Computed values

The reaction MeOH → OMe* + H* (dissociative adsorption) on bare InAs(110) (1.57 nm² cell) was studied in r2SCAN+rVV10, where its d(H-As) of the new bond, product equals 1.53 angstrom and its d(O-In) of the new bond, product equals 2.02 angstrom.